First-principles data

According to r²SCAN+rVV10, polar orthorhombic Hf$_{0.5}$Zr$_{0.5}$O$_2$ (space group 29) with cation-site Mg at 3.12% and compensating O vacancies on 1.56% of the O sublattice ((111) film, in-plane biaxial strain +1%, a single quasi-random Zr$_{16}$Hf$_{15}$MgO$_{63}$ configuration) has an ECN(Mg) of 5.4, a mean bond length around Mg of 2.113 Å, an ECN(Hf) of 6.7, a mean bond length around Hf of 2.134 Å, an ECN(Zr) of 6.6 and a mean bond length around Zr of 2.148 Å.

At the r²SCAN+rVV10 level, Mg-doped tetragonal (P42/nmc) ZrO$_2$ with Mg on 3.12% of cation sites and compensating vacancies on 1.56% of O sites (0% biaxial strain relative to the polar phase's (001) plane, lowest-energy orientation for this phase, one Zr$_{31}$MgO$_{63}$ SQS cell) shows an ECN(Mg) of 4.6, a mean bond length around Mg of 2.072 Å, an ECN(Zr) of 6.4, a mean bond length around Zr of 2.148 Å, an ECN(O) of 3.2 and a mean bond length around O of 2.146 Å.

According to r²SCAN+rVV10, polar orthorhombic HfO$_2$ (space group 29) with cation-site Mg at 3.12% and compensating O vacancies on 1.56% of the O sublattice ((111) film, in-plane biaxial strain -1%, a single quasi-random Hf$_{31}$MgO$_{63}$ configuration) has an ECN(Mg) of 5.6, a mean bond length around Mg of 2.094 Å, an ECN(Hf) of 6.7, a mean bond length around Hf of 2.122 Å, an ECN(O) of 3.4 and a mean bond length around O of 2.120 Å.